With r²SCAN+rVV10, we obtain for the (1-20) surface of Sn4SiTe5 (P1) a γ_surf of 0.35 J/m².
Calculations on the (010) surface of Mn2BeB (Amm2) with DFT-r2SCAN yield a γ_surf of 2.36 J/m².